DFT results

When LiAl2SbTe2 (I-4m2) is calculated with HSE06+D3, the magnetization M is 0.00 μB per atom.
When a (102)-oriented orthorhombic ZrAs2 surface (#62) is calculated with r²SCAN, the surface energy σ is 1.07 J m-2.
When monoclinic HfZrPd2Au4 (#13) is calculated with r²SCAN, the ΔH_f is -0.66 eV atom⁻¹.
We ran HSE06 on rhombohedral CdGa2Se4 (#146) and found that its theoretical band gap is 2.36 eV. Experiment gives CdGa2Se4 (defect chalcopyrite, I-4) a band gap of 2.43 eV (298 K).